formula & case & functional & remark & d$_{min}$(I–Si), adsorbate I to surface Si [Å] \\
\hline
atom of iodine bound to the silicon-terminated (111) face of CoSi$_{2}$ already covered with 6.3 CH$_{2}$CHCH$_{2}$ units per square nanometer & lateral cell area: 1.12 nm² & rev-vdW-DF2 & the surface itself rearranges; the layer rearranges into a higher form than its reference, and a lower one may exist; the search may have missed a lower arrangement of the layer & 2.56 \\